Simulation summary

Crystal & Space group & Case & Method & Remark & Result \\
\hline
monoclinic zirconium(IV) oxide & P2_1/c & Mg substitutional on Zr, -2 charge state, excluding phonon scattering by free carriers, isotropic average & PBEsol (partly with r²SCAN force constants) + T-matrix and Boltzmann transport & the same calculation in r2SCAN missed its lab check on dopants that give free carriers; the defect's scattering is probably a little low; the host's anharmonic force constants fit less well than usual & k_L (300 K, defect conc. 1e17 cm⁻³) 10.7 W/mK; phononic thermal conductivity at 300 K with 1 × 10¹⁸ defects per cubic centimeter 10.7 W/mK; k_L (300 K, defect conc. 1e19 cm⁻³) 10.5 W/mK; 300 K lattice thermal conductivity at a defect density of 1E20 cm-3 9.22 W/mK; κ_ph (T = 300 K, n_def = 1 × 10²¹ cm⁻³) 5.35 W/mK \\
gaseous Mo(C4H6)(CO)3 & - & name: (butadiene)tricarbonylmolybdenum & ωB97X-D3(BJ) & - & E_ZPE 3.086 eV \\
nickel monosilicide & Pnma & Mn substitutional on Ni & r²SCAN & not checked against measurements & heat of solution of manganese (references: bulk Mn and bulk Ni) 0.66 eV \\
RuAl(110) (clean surface) & - & C atom (in CHO2; bonded to 2 O, and to 2 Ru of the surface) of reacted HCOOH (split into CHO2 (on Al and Ru) and H (on Ru)), 1.00 nm⁻² coverage & r²SCAN ΔSCF on r²SCAN+rVV10 geometries & not checked against measurements; other products may be lower & vacuum-referenced C 1s BE shift (WF of the adsorbate-free surface added) from C coordinated to H and 2 O in HCOOH vapor -4.41 eV; initial-state part of the C 1s shift (relative to C bonded to H and 2 O in gaseous HCOOH, after adding the adsorbate-free surface's work function) 0.43 eV; final-state (screening) part of the C 1s shift (relative to C bonded to H and 2 O in gaseous HCOOH, after adding the adsorbate-free surface's work function) -4.84 eV \\
vanadium on Mo's site in free-standing monolayer MoS2 (2H) under 2% biaxial compression & - & - & HSE & such sites, shapes and spins missed their lab check & net magnetic moment from spin at q = +1 2 Bohr magnetons; d_min(V–S) in charge state +1 2.32 Å; Bader (QTAIM) charge of the V atom, q = +1 1.45 e; net magnetic moment from spin at q = 0 1 Bohr magnetons; d_min(V–S) in charge state 0 2.29 Å; Bader (QTAIM) charge of the V atom, q = 0 1.45 e \\
the reaction TiF2* → TiF* + F* on Si/Ti-terminated Ti5Si3(0001) & - & - & rev-vdW-DF2 & this method missed its lab check; the program warned about an electronic state & transition-state energy relative to the adsorbed reactant 0.70 eV \\
CHCHCHCCO* dissociation into CHCHCH* and CCO* on Cu(111) & - & - & rev-vdW-DF2 & not checked against measurements & reaction energy with each species adsorbed separately 0.24 eV \\
amorphous ZrO2 on amorphous Al2O3 & - & Zr atom (bonded to 6 O at 2.00 to 2.73 Å; 2.0 Å from the defect's centre; 0.5 Å into the amorphous ZrO2 from the interface) at an O vacancy (charge 0; 0.6 Å into the amorphous ZrO2 from the interface) in a stack & HSE06 ΔSCF & atoms' shifts narrowly missed their lab check; one small model of the interface & core-level shift (CLS) of Zr 3d from its mean binding energy inside the pristine (defect-free) amorphous ZrO2 -0.64 eV \\
bare Si(001)-2×1 surface & - & reaction SiHCl(g) → SiHCl* (addition to dangling bonds; the Si atom bridges the two sites) at the two atoms of one dimer (bare Si and bare Si), 2.36 nm² supercell & r²SCAN+rVV10 & not checked against measurements & energy of reaction, from isolated reactants to product -3.24 eV \\
molybdenum monophosphide & P-6m2 & unsupported 1.75-nm-thick nanosheet with (0001) faces, made, 11-atomic-layer slab, Mo termination on both surfaces, ordered O overlayer adsorbed on the upper one at a coverage of 5.5 atoms/nm², 300 K, current ∥ [1-100] & RPBE on rescaled r²SCAN geometries & not checked against measurements & ballistic-limit G/W 12.3 G₀/nm; G_ballistic/A 0.541 ×10¹⁵ S/m²; ratio of ballistic conductance per cross-sectional area to that of the bulk 0.906; CRTA conductivity divided by the bulk value at identical τ 0.590; ballistic conductance relative to the clean film along the same crystal direction 0.893 \\
gas-phase dissociative ionization e⁻ + SiMe2Cl → SiMeCl⁺ + CH3 + 2 e⁻ & - & - & PBE0-D3(BJ)//ωB97X-D3(BJ) & not checked against measurements & E_th (thermochemical, 0 K) 10.94 eV \\
aqueous [Si(C2H4NO2)(OH)4]⁻ & - & trigonal bipyramidal, singlet, ligand bound by 1 amine N; ligand, in any protonation state: glycinate & B3LYP-D4/C-PCM with no outer waters & - & maximum harmonic vibrational wavenumber 3828 cm^-1 \\